DFT results

[PBE+U] CaCrMnO4 [Pmn21]: maximum local spin moment = 3.830 μ_B
[DFT-PBEsol] Co3F8Li4O [Cm], +2% biaxial strain in the (100) plane: maximum local spin moment = 2.542 μ_B, strain energy E_s = 3.796 meV/atom, direction-averaged in-plane stress σ_ip (positive for tension) = 3.192 GPa